DFT results

[r2SCAN] BaPt3GeSi (space group Cmcm): average imaginary part of the interband relative permittivity (800–2500 nm) = 18
[r2SCAN] AsHfSi (space group P4/nmm, No. 129): average imaginary part of the interband relative permittivity (800–2500 nm) = 16
[r2SCAN] Sc3ZrAs4 (space group Cmmm): average imaginary part of the interband relative permittivity (800–2500 nm) = 7.9
[r2SCAN] NiPdCu2 (space group P4/mmm): average imaginary part of the interband relative permittivity (800–2500 nm) = 40
[r2SCAN] BaCu2Ge2 (space group I4/mmm): average imaginary part of the interband relative permittivity (800–2500 nm) = 12
[r2SCAN] MgPd8Ti2 (space group C2/m, No. 12): average imaginary part of the interband relative permittivity (800–2500 nm) = 44
[r2SCAN] Au5MgZn (space group P4/mmm, No. 123): average imaginary part of the interband relative permittivity (800–2500 nm) = 30
[r2SCAN] Ni2GaSi3 (space group C2221): average imaginary part of the interband relative permittivity (800–2500 nm) = 26
[r2SCAN] Ru2GaB (space group Cmcm): average imaginary part of the interband relative permittivity (800–2500 nm) = 15
[r2SCAN+rVV10] BaBi3Ir (space group Pmn21, No. 31): average imaginary part of the interband relative permittivity (800–2500 nm) = 29
[r2SCAN] FeInY2 (space group P4/mmm, No. 123): average imaginary part of the interband relative permittivity (800–2500 nm) = 21
[r2SCAN] Cu4Hf2Si4Zr (space group Immm, No. 71): average imaginary part of the interband relative permittivity (800–2500 nm) = 22
[r2SCAN] CaHfPd6 (space group P4/mmm): average imaginary part of the interband relative permittivity (800–2500 nm) = 15
[r2SCAN+rVV10] AsPdSe4 (space group P2/m, No. 10): average imaginary part of the interband relative permittivity (800–2500 nm) = 16
[r2SCAN] Al4AuY2Zn3 (space group P-4m2, No. 115): average imaginary part of the interband relative permittivity (800–2500 nm) = 28
[r2SCAN+rVV10] Bi2La4O (space group I4/mmm, No. 139): average imaginary part of the interband relative permittivity (800–2500 nm) = 22
[r2SCAN] GePdY2 (space group Amm2, No. 38): average imaginary part of the interband relative permittivity (800–2500 nm) = 27
[r2SCAN] Mg2Pd5Zn (space group Pbam, No. 55): average imaginary part of the interband relative permittivity (800–2500 nm) = 39
[r2SCAN] Ca2InRh2Sn3 (space group Cm, No. 8): average imaginary part of the interband relative permittivity (800–2500 nm) = 27
[r2SCAN] SnYZn2 (space group P4/mmm, No. 123): average imaginary part of the interband relative permittivity (800–2500 nm) = 28
[r2SCAN] Ba2Ge3 (space group Imm2, No. 44): average imaginary part of the interband relative permittivity (800–2500 nm) = 6.8
[r2SCAN] Sc2ZrSnB (space group P4/mmm): average imaginary part of the interband relative permittivity (800–2500 nm) = 8.8
[r2SCAN] Ga4NiRu3 (space group Pmmm, No. 47): average imaginary part of the interband relative permittivity (800–2500 nm) = 23
[r2SCAN] Cu3Co3Se8 (space group R-3m): average imaginary part of the interband relative permittivity (800–2500 nm) = 21
[r2SCAN] CaCoGe3 (space group I4mm): average imaginary part of the interband relative permittivity (800–2500 nm) = 41
[r2SCAN] PrTl (space group Pm-3m, No. 221): average imaginary part of the interband relative permittivity (800–2500 nm) = 40
[r2SCAN] CHf6Sn (space group R-3, No. 148): average imaginary part of the interband relative permittivity (800–2500 nm) = 32
[r2SCAN+rVV10] PdSe3Sn4 (space group Pm, No. 6): average imaginary part of the interband relative permittivity (800–2500 nm) = 14
[r2SCAN] Hf6In2Rh (space group P-62m, No. 189): average imaginary part of the interband relative permittivity (800–2500 nm) = 27
[r2SCAN] Sc4In3Ga (space group P4/mmm): average imaginary part of the interband relative permittivity (800–2500 nm) = 26
[r2SCAN] NiPtZnZr (space group I-4m2, No. 119): average imaginary part of the interband relative permittivity (800–2500 nm) = 36
[r2SCAN] ordered Zr0.2Ti0.8Co (space group P4/mmm, No. 123): average imaginary part of the interband relative permittivity (800–2500 nm) = 19